Calculated properties

orthorhombic Pb3SnSeTe2S [Pmm2], Pmm2 ordering, 62% unlike pairs / HSE06 / total energy with respect to the Pmm2 configuration with 46% unlike-atom pairs 16.51 meV per atom